Q: What does DFT-r2SCAN give for ZnIn3Ga3Ge2 (P-62m)?
A: The 4p-projected electron count per Ge site in the occupied bands is 2.7 and the band center ε_4p − E_F of occupied Ge states is -3.44 eV.

Q: What does DFT-r2SCAN give for SmLuS3 (Cmcm)?
A: The 5d-projected electron count per Sm site in the occupied bands is 1.8, the 5d-projected electron count per Lu site in the occupied bands is 1.9, the 4f-projected electron count per Lu site in the occupied bands is 14, the Lu 4f-band center vs. VBM (occupied states) is -4.15 eV, the 3p-projected electron count per S site in the occupied bands is 4.7 and the S 3p-band center vs. VBM (occupied states) is -2.40 eV.

Task: estimate the DFT-r2SCAN result for SrAu6Ge3 (R3).
Answer: 5d-projected electron count per Au site in the occupied bands 9.7, band center ε_5d − E_F of occupied Au states -4.84 eV, 4s-projected electron count per Ge site in the occupied bands 1.7, band center ε_4s − E_F of occupied Ge states -8.66 eV, 4p-projected electron count per Ge site in the occupied bands 3.0 and band center ε_4p − E_F of occupied Ge states -3.69 eV

Task: estimate the r²SCAN+rVV10 result for CuInSn2Se5 (Cmc2_1).
Answer: 3d-projected electron count per Cu site in the occupied bands 9.6, band center ε_3d − E_F of occupied Cu states -2.26 eV, 5s-projected electron count per In site in the occupied bands 1.1, band center ε_5s − E_F of occupied In states -5.80 eV, 5p-projected electron count per In site in the occupied bands 1.6 and 5s-projected electron count per Sn site in the occupied bands 1.7